HSE06 predicts that rhombohedral Sc2PbSnO6 in R3 has a softest optical mode frequency at q = 0 (negative if unstable) of 80.58 cm⁻¹.